First-principles data

HSE06+BSE gives KLaZr₂O₆ (C2/m, no. 12) a 589 nm refractive index with excitonic contributions included of 1.915.
HSE06+BSE predicts that GaN (P-6m2) has a 589 nm refractive index with excitonic contributions included of 2.553. Experimentally, GaN (wurtzite, P63mc) has a refractive index of 2.35 (at 1000 nm).